Simulation summary

Task: estimate the LDA on r2SCAN+rVV10 geometries result for an unsupported (011) nanosheet comprising 8 cationic layers of orthorhombic Pca21-ZrO2 (polar c axis, +3% in-plane biaxial strain, 1 OH⁻ on the P+ face and 1 H⁺ on the P− face per 40 Å²) (remark: not checked against measurements; includes the effect of the field from its faces' net charge; rough, as the bare film leaves this phase).
Answer: ΔE per surface charge pair added by H2O uptake, vs. the bare slab (negative if favorable) -0.978 eV

Task: estimate the LDA on r2SCAN+rVV10 geometries result for a free-standing (101) film of 8 cation layers cut from polar orthorhombic (Pca21) Hf0.5Zr0.5O2 (polar axis c, Hf and Zr in alternate planes, with 5 H2O taken up on each face per 37 Å² cell) (remark: the same calculation in r2SCAN+rVV10 missed its lab check; includes the effect of the field from its faces' net charge).
Answer: E_ads per H2O on the clean slab (negative if exothermic) -1.551 eV

Q: What does r2SCAN on r2SCAN+rVV10 geometries give for a free-standing (100) film of 8 cation layers cut from tetragonal (P42/nmc) HfO2 (indexed on a 3.6 × 3.6 × 5.2 Å cell, with 4 H2O taken up on each face per 37 Å² cell) (remark: the same calculation in r2SCAN+rVV10 missed its lab check; it may have no barrier to the lower form; rough, as the bare film leaves this phase; only metastable)?
A: The E_ads per H2O on the clean slab (negative if exothermic) is -1.082 eV.